formula	symmetry	functional	remark	net magnetization [μB per atom]
monoclinic Th₃O₅Br₂	C2/m	r²SCAN	-	0.00
orthorhombic RbNa₃Mg₄F₁₂	Pmc2₁	r²SCAN	-	0.00
tetragonal Sr₂Ag	I4/mmm	r²SCAN+rVV10	-	0.00
orthorhombic Ta₃Cr₂NiSi₃	Amm2	GGA-PBE	-	0.00
ZrP	Fm-3m	r²SCAN+rVV10	-	0.00
ScZr2ON2	I4/mmm	GGA-PBE	-	0.00
orthorhombic V₂O₅	Fdd2	r²SCAN	-	0.00
LiNi2FeO4	Imma	r²SCAN+U	the magnetic order is undecided	0.62